Q: What does PBEsol give for CrGeAl2 in I4/mmm, no. 139 (at p = 10 GPa)?
A: The volume is 13 Å^3/atom.

Q: What does r2SCAN give for Ba5Sb2OSe in P4/mmm, no. 123?
A: The calculated smallest direct gap is 0.915 eV.

Q: What does LDA give for Rh3Ti in Pm-3m, no. 221 (+3.6% (110) biaxial strain, out-of-plane dimension fixed)?
A: The calculated bandgap energy is 0.0 eV.
Experiment gives unstrained Rh3Ti (Pm-3m) a band gap of 0 eV (a metal, no gap).

Task: estimate the rev-vdW-DF2 result for Ba2N in R-3m.
Answer: lowest zone-center optical phonon frequency (negative if imaginary) 63.17 cm⁻¹